Simulation summary

crystal  symmetry  theory  result
Cs₂MnAuS₄  Amm2, no. 38  r2SCAN+rVV10  Mn spin moment magnitude (with SOC) 3.55 μ_B
LaCoCuSi2  I-4m2  r2SCAN meta-GGA  μ_Co 1.55 μ_B; μ_Cu 0.07 μ_B
C12H36Cl3CrO6S6  R-3  r2SCAN+rVV10  dE_g/dP 34.5 meV/GPa; calculated hydrostatic deformation potential of the gap (dE_g/dlnV) -0.45 eV; calculated direct band gap deformation potential ∂Eg,dir/∂ln V -0.51 eV; volume scaling exponent of the magnetic moment 0.01; bulk modulus 13.1 GPa
Ti₂Ni₂Zn₃  R3̄m, no. 166  r2SCAN meta-GGA  11 component of the elastic stiffness tensor in Voigt notation 223 GPa; 12 component of the elastic stiffness tensor in Voigt notation 106 GPa; 13 component of the elastic stiffness tensor in Voigt notation 77.4 GPa; 33 component of the elastic stiffness tensor in Voigt notation 222 GPa; 44 component of the elastic stiffness tensor in Voigt notation 29.7 GPa; 14 component of the elastic stiffness tensor in Voigt notation 14.0 GPa